Simulation summary

V$_6$B$_3$C (#12) | HSE06 (remark: doubtful: it includes the strain energy of another functional's geometry) | mixing energy relative to V$_3$C$_2$ and V$_3$B$_2$ in the Cmcm structure -85.70 meV per atom
Mg$_3$La$_4$Ag (#123), neutral lanthanum on the magnesium site (La$_{Mg}$) (14-fold site), pure-element reservoirs, 32-atom supercell | r²SCAN+SOC (remark: doubtful: it includes the strain energy of another functional's geometry) | E$_f$ 0.6 eV
Zr$_3$Rh$_2$PdAl$_3$ (#189) | SevenNet-l3i5 (machine-learned potential) | second-order elastic constant C$_{44}$ 30.42 GPa | ν$_H$ 0.419 | longitudinal wave speed c$_L$ in a polycrystal 4.907 km/s | S-wave velocity of the polycrystalline material 1.829 km/s | Debye temperature from elastic constants 237.5 K
SrPdSi$_3$ (#107) | r²SCAN-L | electronic DOS in a window of about ±0.4 eV centered on the Fermi energy 0.332 states/eV per atom
Ga$_3$NPSb (#44) | r2SCAN | cell length a 3.708 Å | cell parameter along the b axis 3.852 Å | cell parameter along the c axis 16.21 Å | ρ 5.392 g/cc | mean nearest-neighbour (NN) spacing 2.248 Å | minimum interatomic distance 2.082 Å
θ-TaN (P-6m2), Cr substituting for Ta, 1 in 18 | r2SCAN | electronic DOS in a window of about ±0.4 eV centered on the Fermi energy 0.142 states/eV per atom
Rh3Ni2CuAl6 (C2/m), (001) surface, 6.2 Å film | r2SCAN | mean nearest-neighbour (NN) spacing 2.499 Å | film thickness (nucleus to nucleus) 4.411 Å | minimum interatomic distance 2.440 Å
Zn2SiO4 (I-42d), Fe substituting for Zn, 1 in 12 | r2SCAN | net μ$_{spin}$ per cell 4 Bohr magnetons | maximum spin magnetic moment on a single atom 3.427 Bohr magnetons
Ruddlesden-Popper Ba$_2$ZrO$_4$ (#139), (100) surface, d$_{slab}$ = 10.4 Å | rigid-ion Morse (force field) | surface energy 1.2 J/m2
La$_5$Ag$_4$Cu (#123) | MACE-MPA-0 (machine-learned potential) | volume 27 Å³/atom
Hf2TaS4Te2 (P3m1) | r2SCAN | electronic DOS in a window of about ±0.4 eV centered on the Fermi energy 0.342 states/eV per atom
Ag$_7$Cu$_2$ (#12), neutral silver self-interstitial (Ag$_{i}$), 36-atom supercell | BEEF-vdW | electronic DOS in a window of about ±0.4 eV centered on the Fermi energy 0.248 states/eV per atom
Zr3Ge2 (P4/mbm), Hf substituting for Zr (6-fold site), 16.7% Hf | HSE06 | electronic DOS in a window of about ±0.4 eV centered on the Fermi energy 0.574 states/eV per atom
Sr$_4$IrO$_6$ (#167), phosphorus replacing oxygen (P$_{O}$), 1 of 24 replaced | r²SCAN+D3(BJ)-ATM (remark: doubtful: it includes the strain energy of another functional's geometry) | ΔE$_{sub}$ 4.4 eV
spinel MgTi$_2$O$_4$, nickel replacing titanium (Ni$_{Ti}$), with 12.5% nickel | HSE06 | electronic DOS in a window of about ±0.4 eV centered on the Fermi energy 0.006 states/eV per atom | net μ$_{spin}$ per cell 4 Bohr magnetons | maximum spin magnetic moment on a single atom 1.731 Bohr magnetons
In$_3$Ga$_4$PAs$_6$ (#8), germanium replacing arsenic (Ge$_{As}$) (site 5 of 6), with 5.56% germanium | HSE06 | calculated largest gap near E$_F$ 0.470 eV | calculated E$_{gap}$ (HOMO-LUMO) 0.000 eV